Task: estimate the hybrid DFT (HSE06) result for interstitial C in 4H-SiC (P63mc) (4H polytype, charge 0, spin 1, about Cs symmetry, nucleus: C with 1 C at 1.36 Å and 2 Si at 1.78 Å, part of the defect, 1.36 Å from the atom with the most spin).
Answer: A_iso(¹³C) 12.0 MHz, axial component b of the carbon-13 hyperfine tensor (A∥ = a + 2b) 24.3 MHz, atomic spin population (Voronoi partitioning) 0.649 electrons, local s-channel spin population (PAW-sphere projection) 0.014 electrons and p contribution to the site's PAW-sphere spin magnetisation 0.325 electrons

Q: What does DD-PBE0 on HSE06 geometries give for O at a substitutional site adjacent to a single vacancy in cubic diamond (C) (charge -2, spin 1, about Cs symmetry, nucleus: C with 3 C at 1.49 to 1.50 Å, with the most spin)?
A: The A_iso(¹³C) is 132 MHz, the axial component b of the carbon-13 hyperfine tensor (A∥ = a + 2b) is 29.1 MHz and the atomic spin population (Voronoi partitioning) is 0.536 electrons.

Q: What does DD-PBE0 on HSE06 geometries give for a C dopant on a N site in beta-Si3N4 (P6_3/m) (charge 0, spin 1/2, on the N site with 3 Si at a mean 1.73 Å, about C3h symmetry, nucleus: C with 3 Si at 1.81 Å, part of the defect and with the most spin)?
A: The A_iso(¹³C) is 56.6 MHz, the axial component b of the carbon-13 hyperfine tensor (A∥ = a + 2b) is 65.7 MHz and the atomic spin population (Voronoi partitioning) is 0.730 electrons.